magnesium oxide in Fm-3m, lattice O atom given an initial recoil energy, 27.1 eV transferred to an atom coordinated to 6 Mg, single event, 184 atoms per cell, 0 K, initial momentum along [-0.73 -0.14 -1], 37° off the direction to a bonded atom, O lying 2.9 Å downrange at a lateral offset of 0.6 Å by HSE06 on r2SCAN geometries (remark: not checked against measurements) => potential energy over the perfect crystal's (at the trajectory's highest frame) 20.52 eV
silicon in Fd-3m, lattice Si atom given an initial recoil energy, single 15.7 eV recoil along [-1 -0.32 -0.49] in a 144-atom cell at 0 K, 4-fold Si coordination, launched 54° from the vector to a bonded neighbour, initial line of flight passing 0.6 Å from the Si atom 4.5 Å ahead by HSE06 on r2SCAN geometries (remark: not checked against measurements) => potential energy over the perfect crystal's (at the trajectory's highest frame) 14.23 eV
aluminum nitride in P6_3mc, lattice N atom given an initial recoil energy, wurtzite (B4), 4-fold coordinated by Al, 192-atom box at 0 K, initial momentum tilted about 3° from [0001] and 69° from the bond vector toward a neighbor, with the Al atom 3.1 Å ahead lying 0.2 Å off the recoil axis, one simulation with 74 eV transferred to the struck atom by RPBE on r2SCAN geometries (remark: not checked against measurements) => potential energy over the perfect crystal's (at the trajectory's highest frame) 51.99 eV
silica, lattice O atom given an initial recoil energy, α-quartz type, PKA coordinated by 2 Si, 180-atom supercell, 0 K, recoil direction [0.45 0.55 -1 -0.62], 48° from the direction to a bonded neighbor, impact parameter 0.6 Å with the O atom 4.5 Å ahead, PKA energy 22.6 eV, single trajectory by r2SCAN molecular dynamics => potential energy over the perfect crystal's (at 27.67 fs) 14.40 eV, potential energy over the perfect crystal's (at 42.5 fs) 15.87 eV, potential energy over the perfect crystal's (at 63.74 fs) 16.37 eV, potential energy over the perfect crystal's (at 94.48 fs) 15.09 eV, potential energy over the perfect crystal's (at 140.4 fs) 14.46 eV, potential energy over the perfect crystal's (at 210.45 fs) 13.21 eV
ordered Si0.5Ge0.5 in F-43m, lattice Ge atom given an initial recoil energy, single 17.2 eV recoil along [0.32 -0.48 1] in a 144-atom cell at 0 K, 4-fold Si coordination, launched 26° from the vector to a bonded neighbour, initial line of flight passing 1.1 Å from the Si atom 2.2 Å ahead by r2SCAN molecular dynamics => potential energy over the perfect crystal's (at 668.33 fs) 10.10 eV, potential energy over the perfect crystal's (at 996.23 fs) 9.10 eV
carbon in Fd-3m, lattice C atom given an initial recoil energy, single 27.1 eV recoil along [-0.04 -0.73 1] in a 184-atom cell at 0 K, 4-fold C coordination, launched 35° from the vector to a bonded neighbour, initial line of flight passing 0.4 Å from the C atom 2.5 Å ahead by RPBE on r2SCAN geometries (remark: not checked against measurements) => potential energy over the perfect crystal's (at the trajectory's highest frame) 22.53 eV
alumina, lattice Al atom given an initial recoil energy, α-Al2O3 structure type, 6 coordinating O atoms, supercell of 190 atoms at 0 K, launched along [0.57 0.43 -1 -0.31] with 39.1 eV of kinetic energy, 3° from the vector to a coordinating atom, O atom 1.9 Å ahead lying 0.1 Å off the recoil line, individual trajectory by RPBE on r2SCAN geometries (remark: not checked against measurements) => potential energy over the perfect crystal's (at the trajectory's highest frame) 26.33 eV
silicon nitride, lattice N atom given an initial recoil energy, β-Si3N4, PKA on a threefold axis and bonded to 3 Si, 182-atom supercell, 0 K, recoil away from one neighbor and ~3° off that bond axis, 58° from the direction to a bonded neighbor, 92° from the c axis, impact parameter 1.2 Å with the N atom 2.5 Å ahead, single trajectory, PKA energy 17.2 eV by r2SCAN meta-GGA (remark: not checked against measurements) => potential energy over the perfect crystal's (at the trajectory's highest frame) 14.62 eV
disilicon dinitride oxide, lattice O atom given an initial recoil energy, sinoite structure, c < b < a, PKA bonded to 2 Si, 200-atom supercell, 0 K, recoil along [-0.25 0.08 -1], 75° from the direction to a bonded neighbor, impact parameter 0.5 Å with the Si atom 4.8 Å ahead, single trajectory, PKA energy 10.9 eV by RPBE on r2SCAN geometries (remark: not checked against measurements) => potential energy over the perfect crystal's (at the trajectory's highest frame) 8.35 eV
gallium arsenide in F-43m, lattice As atom given an initial recoil energy, single 14.3 eV recoil along [1 0.08 0.09] in a 144-atom cell at 0 K, 4-fold Ga coordination, launched 55° from the vector to a bonded neighbour, initial line of flight passing 1.5 Å from the Ga atom 4.5 Å ahead by HSE06 on r2SCAN geometries (remark: not checked against measurements) => potential energy over the perfect crystal's (at the trajectory's highest frame) 12.70 eV
SiC in P63mc, recoiling C atom, 4H polytype, on one of the polytype's inequivalent sites, bonded to 4 Si, 192-atom cell at 0 K, kicked along [0.59 -1 0.41 -0.04], 34° from pointing at a bonded neighbour, on a line that passes 0.4 Å from the C atom 3.0 Å ahead, one trajectory after a recoil of 29.7 eV by r2SCAN molecular dynamics => potential energy over the perfect crystal's (at 2.58 fs) 4.42 eV, potential energy over the perfect crystal's (at 3.63 fs) 8.41 eV, potential energy over the perfect crystal's (at 4.73 fs) 11.60 eV, potential energy over the perfect crystal's (at 7.24 fs) 9.88 eV, potential energy over the perfect crystal's (at 10.75 fs) 11.71 eV, potential energy over the perfect crystal's (at 16.13 fs) 18.39 eV
hafnium oxide, lattice O atom given an initial recoil energy, monoclinic baddeleyite lattice (a < b < c, β = 99°), single 20.6 eV recoil of an atom with 4-fold Hf coordination, simulation box of 192 atoms at 0 K, initial velocity roughly 3° from [001] and 50° from the vector to a bonded neighbor, along a line passing 0.2 Å from the O atom 2.6 Å in front by RPBE on r2SCAN geometries (remark: not checked against measurements; may be off, as a trajectory didn't conserve energy well) => potential energy over the perfect crystal's (at the trajectory's highest frame) 15.81 eV